formula & system & functional & remark & result \\
\hline
a-Si$_3$N$_4$ with an areal density of 4.3 per nm² for NH$_2$ and 4.3 per nm² for NH & reaction N-H* + SiH2I2 → N-SiH2I* + HI, lateral cell area: 1.16 nm² & optB88-vdW//r2SCAN+rVV10 & r2SCAN+rVV10 missed its lab check on barriers; its edge-sharing tetrahedra may be unusually reactive; one patch of a glass that a learned potential made; the slab has a lower form & ΔE‡ relative to the separated reactants -0.66 eV \\
OH-terminated amorphous SiO$_2$ (4.1 OH nm⁻²) & reaction O-H* + Ta(NMe2)5 → O-Ta(NMe2)4* + HNMe2 (Ta(NMe2)5 = pentakis(dimethylamido)tantalum) at a full inhibitor layer of (dimethylamino)trimethylsilane (bound by SiMe3(NMe2) + H* → SiC3H9* + C2H7N; 2.8 per nm²), lateral cell area: 1.45 nm² & r2SCAN+rVV10 & not checked against measurements; a higher saddle may lie on the way; one patch of a glass that a learned potential made; the slab has a lower form & ΔE‡ relative to the separated reactants 2.43 eV; activation barrier from the adsorbed state 3.09 eV; ΔE$_{TS}$, inhibited minus uninhibited surface, each at its best site 3.65 eV \\
OH-terminated amorphous Al$_2$O$_3$ (7.2 OH nm⁻²) & reaction MoCl5 → MoCl4* + Cl* at a full inhibitor layer of trichloro(propyl)silane (bound by Si(nPr)Cl3 + H* → SiC3H7Cl2* + HCl; 2.7 per nm²), less one molecule per cell,, lateral cell area: 1.11 nm² & optB88-vdW//r2SCAN+rVV10 & not checked against measurements; one patch of a glass that a learned potential made; the slab has a lower form & ΔE‡ relative to the separated reactants -0.25 eV; activation barrier from the adsorbed state 1.19 eV; ΔE$_{TS}$, inhibited minus uninhibited surface, each at its best site 1.33 eV; ΔE, separated reactants → adsorbed products -0.73 eV \\
bare Ru(0001) & reaction HfCl4 → HfCl3* + Cl* at a full inhibitor layer of N,N-dimethylaniline (bound by PhNMe2 → C8H10N* + ½ H2; 1.9 per nm²), less one molecule per cell,, 1.57 nm² cell & rev-vdW-DF2//r2SCAN+rVV10 & not checked against measurements; from a constrained structure, not a true saddle & ΔE‡ relative to the separated reactants -2.74 eV; activation barrier from the adsorbed state 0.05 eV; ΔE$_{TS}$, inhibited minus uninhibited surface, each at its best site -0.41 eV \\
clean W(110) & reaction Hf(NMe2)4 → Hf(NMe2)3* + NMe2* (Hf(NMe2)4 = tetrakis(dimethylamido)hafnium) at a full inhibitor layer of butanethiol (bound by BuSH → C4H9* + S* + ½ H2; 2.7 per nm²), less one molecule per cell,, lateral cell area: 1.48 nm² & optB88-vdW//r2SCAN+rVV10 & not checked against measurements & ΔE‡ relative to the separated reactants -0.70 eV; activation barrier from the adsorbed state 0.64 eV; ΔE$_{TS}$, inhibited minus uninhibited surface, each at its best site 2.26 eV; ΔE, separated reactants → adsorbed products -1.58 eV \\
OH-terminated amorphous HfO$_2$ (6.7 OH nm⁻²) & reaction Hf(NMe2)4 → HfC8H24N4(H)* (in which the surface's O-H bond parts, with what it took from the surface in brackets; Hf(NMe2)4 = tetrakis(dimethylamido)hafnium) at a full inhibitor layer of butanethiol (bound by BuSH + OH* → C4H9S* + H2O; 3.3 per nm²), less one molecule per cell,, lateral cell area: 1.19 nm² & r2SCAN+rVV10 & not checked against measurements; from a constrained structure, not a true saddle; one patch of a glass that a learned potential made & ΔE‡ relative to the separated reactants -1.02 eV; ΔE$_{TS}$, inhibited minus uninhibited surface, each at its best site 1.43 eV \\
clean Cu(111) & reaction Ru(EtCp)2 → Ru(EtCp)* + EtCp* (Ru(EtCp)2 = bis(ethylcyclopentadienyl)ruthenium) at a full inhibitor layer of 1-hexyne (bound by BuCCH → C6H9* + ½ H2; 6.1 per nm²), lateral cell area: 1.48 nm² & optB88-vdW//r2SCAN+rVV10 & not checked against measurements; a structure isn't fully relaxed; a surface atom is drawn up, over an unknown barrier; from a constrained structure, not a true saddle; its electronic state is in doubt & ΔE‡ relative to the separated reactants 5.08 eV; activation barrier from the adsorbed state 5.65 eV; ΔE$_{TS}$, inhibited minus uninhibited surface, each at its best site 5.31 eV \\
clean TiN(100) & reaction [C2H3O2]* + Zr(NMe2)4 → NMe2* + [C2H3O2]Zr(NMe2)3* (Zr(NMe2)4 = tetrakis(dimethylamido)zirconium) at a full inhibitor layer of acetic acid (bound by AcOH → C2H3O2* + ½ H2; 5.6 per nm²), less one molecule per cell,, lateral cell area: 1.78 nm² & r2SCAN+rVV10 & not checked against measurements; the top may be a constrained point on the way into the layer & ΔE‡ relative to the separated reactants -0.61 eV \\